DFT results

compound; symmetry; case; theory; remark; result
Co4Al3Fe; Im-3m; neutral Co vacancy, 32-atom cell; GGA-PBE; -; "total magnetic moment per cell 17.09 Bohr magnetons; largest on-site spin moment 2.650 Bohr magnetons"
GeSiO4; C2; P substituting for O (site 2 of 5), 1 in 24; GGA-PBEsol; -; "total magnetic moment per cell 1 Bohr magnetons; largest on-site spin moment 0.327 Bohr magnetons"
ordered Si0.5Ge2.5N4; Pm, no. 6; neutral nitrogen-site vacancy (VN) (site 3 of 8), 28-atom cell; SCAN; doubtful: the moment doesn't fit the electron count, so bands are partly filled on this k-mesh; "total magnetic moment per cell 0.500 Bohr magnetons; largest on-site spin moment 0.075 Bohr magnetons"
hafnon (hafnium silicate); -; nitrogen-on-oxygen substitution (NO), 1 in 24; r²SCAN; -; "total magnetic moment per cell 1 Bohr magnetons; largest on-site spin moment 0.534 Bohr magnetons"
Mo2SeTe3; P3m1; Br substituting for Se, 1 in 4; r²SCAN+D3(BJ)-ATM; doubtful; "total magnetic moment per cell 0.001 Bohr magnetons; largest on-site spin moment 0.000 Bohr magnetons"
SbAlSe3; P3m1, no. 156; titanium-on-antimony substitution (TiSb), 25% Ti; GGA-PBEsol; doubtful: the moment doesn't fit the electron count, so bands are partly filled on this k-mesh; "total magnetic moment per cell 0.778 Bohr magnetons; largest on-site spin moment 0.592 Bohr magnetons"
perovskite KMgF3; Pm-3m; Sb substituting for Mg, 1 in 7; revPBE; -; "total magnetic moment per cell 1 Bohr magnetons; largest on-site spin moment 0.604 Bohr magnetons"
ordered Ge1.5Si1.5N4; R3, no. 146; neutral nitrogen-site vacancy (VN) (next to 1 Ge and 2 Si), 28-atom cell; optB86b-vdW; -; "total magnetic moment per cell 0.999 Bohr magnetons; largest on-site spin moment 0.192 Bohr magnetons"
titanium orthosilicate; I-4, no. 82; silver-on-silicon substitution (AgSi), 1 in 4; GGA-PBE; -; "total magnetic moment per cell 1 Bohr magnetons; largest on-site spin moment 0.098 Bohr magnetons"
barium strontium niobium oxide (Ba3SrNb2O9); P-3m1, no. 164; titanium-on-niobium substitution (TiNb), 1 in 4; GGA-PBE; doubtful: the moment doesn't fit the electron count, so bands are partly filled on this k-mesh; "total magnetic moment per cell 0.898 Bohr magnetons; largest on-site spin moment 0.129 Bohr magnetons"
GaAl2PAs2; Cm, no. 8; neutral aluminum-site vacancy (VAl) (next to 2 As and 2 P), 36-atom cell; GGA-PBEsol; doubtful: the moment doesn't fit the electron count, so bands are partly filled on this k-mesh; "total magnetic moment per cell 0.779 Bohr magnetons; largest on-site spin moment 0.116 Bohr magnetons"
rubidium auride; Pm-3m, no. 221; zinc-on-gold substitution (ZnAu), 1 in 16; RPBE+D3; doubtful; "total magnetic moment per cell 0.141 Bohr magnetons; largest on-site spin moment 0.007 Bohr magnetons"
ordered Mg0.25Cd0.25Zn0.5O; P3m1, no. 156; neutral magnesium-site vacancy (VMg), 32-atom cell; GGA-PBE; doubtful: the moment doesn't fit the electron count, so bands are partly filled on this k-mesh; "total magnetic moment per cell 1.75 Bohr magnetons; largest on-site spin moment 0.208 Bohr magnetons"
ordered Sn0.5Si0.5O2; C222_1, no. 20; nitrogen-on-oxygen substitution (NO) (site 1 of 2), 1 in 16; GGA-PBE; -; total magnetic moment per cell 1 Bohr magnetons
ordered AlAs0.5Sb0.5; R3m, no. 160; neutral aluminum-site vacancy (VAl) (next to 1 As and 3 Sb), 28-atom cell; GGA-PBEsol; doubtful; "total magnetic moment per cell 0.103 Bohr magnetons; largest on-site spin moment 0.008 Bohr magnetons"
aluminum monoxycarbide; P-6m2, no. 187; neutral carbon-site vacancy (VC), 32-atom cell; r²SCAN+rVV10; doubtful: the moment doesn't fit the electron count, so bands are partly filled on this k-mesh; "total magnetic moment per cell 1.125 Bohr magnetons; largest on-site spin moment 0.091 Bohr magnetons"
hafnium titanium vanadium oxide (HfTi2VO8); P2/m, no. 10; neutral lithium at an interstitial site (Li_i), 24-atom cell; r²SCAN; -; "total magnetic moment per cell 3 Bohr magnetons; largest on-site spin moment 1.437 Bohr magnetons"
Ge3Si; P3m1; Mn substituting for Si, 1 in 9; r²SCAN0; -; "total magnetic moment per cell 3 Bohr magnetons; largest on-site spin moment 4.095 Bohr magnetons"
VMoSTe3; P3m1, no. 156; neutral sulfur on the molybdenum site (S_Mo), 24-atom cell; HSE; -; "total magnetic moment per cell 6.038 Bohr magnetons; largest on-site spin moment 1.469 Bohr magnetons"
InAl2P2As; P3m1, no. 156; neutral arsenic-site vacancy (VAs), 24-atom cell; GGA-PBEsol; doubtful: the moment doesn't fit the electron count, so bands are partly filled on this k-mesh; "total magnetic moment per cell 0.776 Bohr magnetons; largest on-site spin moment 0.084 Bohr magnetons"
ordered ZnSe0.5S0.5; P3m1, no. 156; aluminum-on-zinc substitution (AlZn) (next to 3 S and 1 Se), 1 in 16; r²SCAN; doubtful; "total magnetic moment per cell 0.233 Bohr magnetons; largest on-site spin moment 0.020 Bohr magnetons"
ordered Mg0.5Cd0.5Al2O4; F-43m, no. 216; neutral magnesium on the aluminum site (MgAl), 28-atom cell; GGA-PBEsol; -; "total magnetic moment per cell 0.999 Bohr magnetons; largest on-site spin moment 0.137 Bohr magnetons"
In2GeSiO7; Cm, no. 8; aluminum-on-germanium substitution (AlGe), 1 in 4; r²SCAN+rVV10; -; "total magnetic moment per cell 1 Bohr magnetons; largest on-site spin moment 0.375 Bohr magnetons"
cesium silver yttrium fluoride (Cs2AgYF6); Fm-3m, no. 225; neutral yttrium-site vacancy (VY), 40-atom cell; DFT-LDA; doubtful: the moment doesn't fit the electron count, so bands are partly filled on this k-mesh; "total magnetic moment per cell 2.729 Bohr magnetons; largest on-site spin moment 0.458 Bohr magnetons"
potassium niobate; Amm2, no. 38; neutral oxygen-site vacancy (VO) (5-fold site), 30-atom cell; r²SCAN; doubtful: the moment doesn't fit the electron count, so bands are partly filled on this k-mesh; "total magnetic moment per cell 0.784 Bohr magnetons; largest on-site spin moment 0.110 Bohr magnetons"
copper chromium disulfide; R3m, no. 160; neutral copper-site vacancy (VCu), 28-atom cell; GGA-PBEsol; -; "total magnetic moment per cell 20 Bohr magnetons; largest on-site spin moment 2.543 Bohr magnetons"
rubidium vanadium fluoride (RbVF3); Pm-3m, no. 221; tin-on-vanadium substitution (Sn_V), 1 in 8; GGA-PBE; -; "total magnetic moment per cell 3 Bohr magnetons; largest on-site spin moment 3.024 Bohr magnetons"
ordered Sn0.75Ge0.25O2; P2, no. 3; indium-on-tin substitution (InSn) (site 1 of 3), 1 in 6; GGA-PBEsol; -; "total magnetic moment per cell 1 Bohr magnetons; largest on-site spin moment 0.150 Bohr magnetons"
gallium aluminum oxide (GaAlO3); R-3, no. 148; lead-on-aluminum substitution (PbAl), 1 in 8; DFT-LDA; -; "total magnetic moment per cell 0.926 Bohr magnetons; largest on-site spin moment 0.230 Bohr magnetons"
t-zirconia; -; antimony-on-zirconium substitution (SbZr), 1 in 8; DFT-LDA; -; "total magnetic moment per cell 1 Bohr magnetons; largest on-site spin moment 0.228 Bohr magnetons"
Mn3O4; I41/amd; Cd substituting for Mn (site 1 of 2), 1 in 12; PBEsol+U; not the ground state; "total magnetic moment per cell 47 Bohr magnetons; largest on-site spin moment 4.569 Bohr magnetons"
sulvanite-type copper tantalum sulfide; -; chlorine-on-sulfur substitution (ClS), 6.25% Cl; GGA-PBEsol; -; "total magnetic moment per cell 0.996 Bohr magnetons; largest on-site spin moment 0.357 Bohr magnetons"